DFT results

Q: What does r²SCAN+rVV10 with HSE06 band edges give for interstitial Ti in 1T-TiS2 (P-3m1) (in the growth that favours it most) (remark: further charges may be stable; Its formation energy is below zero at every Fermi level, so either the crystal takes up this defect in bulk, or a competing phase that would limit it isn't listed)?
A: The energy of defect formation with the Fermi level at the gap centre is -1.71 eV.

Task: estimate the r²SCAN with HSE06 band edges result for an Ag vacancy in α-MgAgSb (4a site (0, 0, 0.25), most favorable growth conditions for the defect).
Answer: energy of defect formation with the Fermi level at the gap centre 0.03 eV

Q: What does DFT-HSE06 give for a Zr vacancy in Ca$_2$HfZrO$_6$ (P2$_1$/c, No. 14)?
A: The (0/-4) charge transition level above the VBM is 1.86 eV and the (0/-4) charge transition level below the CBM is 4.00 eV.

Task: estimate the DFT-r2SCAN result for the (001) surface of K4(H6TeO6)(P4O12)·2H2O (C2/c) (ending in H over O, KHO (out of KH2O3) and OP, from the bulk band edges).
Answer: valence band maximum below the vacuum level 7.2 eV

Task: estimate the r²SCAN+rVV10 result for the (101) surface of CuGa4AlTe8 (P-42m) (ending in 2 Te over 2 Ga, from the bulk band edges).
Answer: valence band maximum below the vacuum level 5.2 eV

Task: estimate the DFT-r2SCAN result for the random-alloy phase of Dy$_{0.125}$Ga$_{1.875}$O$_3$ (C2/m, No. 12).
Answer: volume 11 Å³ per atom

Q: What does DFT-HSE06 give for the (21-30) surface of LaPO4 (P6222) (ending in O (out of La2P2O2) over LaPO3 (out of LaPO6), O, LaPO2 (out of La2P2O2), O, LaPO5 (out of LaPO6) and O, from the bulk band edges)?
A: The valence band maximum below the vacuum level is 8.4 eV.

Q: What does PBE0 give for Al on Hf's site next to Mg on Hf's site in HfZrO4 (Pc) (an ordered alloy) (remark: the host may rearrange around Al_Hf–Mg_Hf(0); the host may rearrange around Mg_Hf(0))?
A: The pair binding energy ((Al$_\text{Hf}$–Mg$_\text{Hf}$)$^{0}$ formed from Al$_\text{Hf}^{0}$ + Mg$_\text{Hf}^{0}$, positive if bound) is 1.50 eV.

Q: What does r²SCAN with HSE06 band edges give for N substituting for P in Cu$_2$P$_7$ (C2/m, No. 12) (Wyckoff position 8j (0.12, 0.34, 0.17))?
A: The unpaired electron count at charge 0 is 0.00 and the unpaired electron count at charge -1 is 1.

Q: What does r²SCAN+rVV10 give for the Ruddlesden–Popper Ba$_3$Hf$_2$S$_7$ (001) surface (I4/mmm, No. 139) (S termination above Ba, from the bulk band edges)?
A: The valence band maximum below the vacuum level is 4.4 eV.

Task: estimate the DFT-HSE06 result for the pyrochlore Y$_2$Mn$_2$O$_7$ (211) surface (half a plane of YMn termination above 2 O, from the bulk band edges).
Answer: E$_{vac}$ − E$_{CBM}$ 4.2 eV

Task: estimate the r²SCAN with HSE06 band edges result for a Zn vacancy in BaSrZn$_2$O$_2$Se$_2$ (P3m1, No. 156) (1c (2/3, 1/3, 0.77), at the chemical potentials most favorable to the defect).
Answer: defect formation energy at the valence band maximum (q = +4) 0.81 eV, defect formation energy at the valence band maximum (q = +3) 0.71 eV, defect formation energy at the valence band maximum (q = +2) 0.90 eV, defect formation energy at the valence band maximum (q = +1) 1.82 eV, defect formation energy at the valence band maximum (q = 0) 2.13 eV and defect formation energy at the valence band maximum (q = -2) 4.93 eV

Q: What does DFT-r2SCAN give for Al$_2$O$_3$ (Pna2$_1$, No. 33)?
A: The energy above the hull (EAH) is 25 meV atom⁻¹, the cohesive energy is 6.42 eV/atom and the ρ is 3.77 g cm⁻³.
In the lab, Al2O3 (Pna21) shows a density of 3.72 g/cm³ (κ). In the lab, Al2O3 (phase not stated) shows a cohesive energy of 6.39 eV per atom.

Task: estimate the r²SCAN with HSE06 band edges result for a H interstitial in Mg$_3$V$_2$O$_8$ (R-3m, No. 166).
Answer: unpaired electron count at charge +1 0.00 and unpaired electron count at charge 0 1

Q: What does r²SCAN on a learned potential's paths give for vacancy-mediated Ba self-diffusion in Ba$_3$In$_2$O$_6$ (I4/mmm, No. 139) (ion charge: 2, path: the easiest that leads in all three directions)?
A: The energy barrier for 3D migration is 3.61 eV.

Q: What does DFT-r2SCAN give for the Sr$_3$AlHO$_4$ (101) surface (I4/mcm, No. 140) (half a plane of HO$_2$ termination above Sr, O, SrAl, O, Sr, HO$_2$ and Sr, from the bulk band edges)?
A: The E$_{vac}$ − E$_{CBM}$ is 0.1 eV.

Q: What does DFT-r2SCAN give for the (103) surface of Sr2Cu3O4Cl2 (I4/mmm) (ending in Cu over O2Cl and, on the other side, ending in O2Cl over Sr)?
A: The average surface formation energy is 0.70 J/m2 and the mean direction-averaged surface stress (tensile positive) is 0.3 N/m.

Task: estimate the r²SCAN with HSE06 band edges result for a Ba interstitial in BaTe$_4$O$_9$ (C2/c, No. 15) (remark: further charges may be stable).
Answer: zero-phonon line energy E$_{ZPL}$ for capture of a hole by the defect with charge +1 2.54 eV, lattice reorganization energy λ (h⁺ capture, initial q = +1) 1.43 eV, mean energy of the phonons coupled to hole capture by a centre of charge +1 47 meV, lower bound on the Huang–Rhys factor S for hole capture in charge state +1 30.8, classical activation energy for non-radiative capture of a hole by the defect with charge +1 0.22 eV and luminescence band maximum for radiative capture of a hole by the defect with charge +1 1.11 eV

Q: What does r²SCAN+rVV10 give for the (101) surface of InAsS3 (Pnma) (ending in As over S and S)?
A: The vertical relaxation of surface arsenic (negative towards the centre of the slab) is -0.24 Å.

Task: estimate the r²SCAN+rVV10 result for BaIrGa (P4/nmm).
Answer: theoretical energy band gap 0.0 eV

Q: What does r²SCAN+rVV10 give for the Ba$_{12}$RhPt$_5$ (001) surface (C2/m, No. 12) (3 Ba termination above RhPt$_2$ and, on the other side, 3 Ba termination above 3 Pt)?
A: The average surface formation energy is 0.27 J/m2, the cleavage energy is 33.6 meV/Å^2 and the mean direction-averaged surface stress (tensile positive) is -0.1 N/m.

Q: What does DFT-r2SCAN give for a (103)-oriented surface of tetragonal Fe2TmSi2 (#139) (Fe termination above Si) (remark: 4f moments left out)?
A: The sphere-integrated magnetisation of the outermost iron atoms is 2.52 μB.

Q: What does DFT-r2SCAN give for the (11-22) surface of CaTiTeO6 (P312) (ending in O over 2 O)?
A: The vertical relaxation of surface oxygen (negative towards the centre of the slab) is -0.12 Å.

Task: estimate the r²SCAN with HSE06 band edges result for H substituting for N in sinoite (Si$_2$ON$_2$) (remark: further charges may be stable).
Answer: full width at half maximum of the emission band at room temperature for electron capture at charge +2 0.83 eV